First-principles data

hexagonal Pd2Ge by DFT-r2SCAN -> highest phonon frequency 267 cm-1, mean phonon frequency 139 cm-1, Debye temperature of the mean phonon frequency 267 K, widest phonon gap 18 cm-1, zero point energy 25.9 meV/atom, isochoric specific heat at 298 K 0.251 J/(g K)